First-principles data

When KMgHF2 [Pmma, No. 51] is calculated with G₀W₀@r²SCAN, the computed excess of the least direct gap over the band gap by G0W0, before the exciton is 0.00 eV.
When GaAlP2 [P63mc, No. 186] is calculated with G₀W₀@r²SCAN, the computed excess of the least direct gap over the band gap by G0W0, before the exciton is 0.05 eV.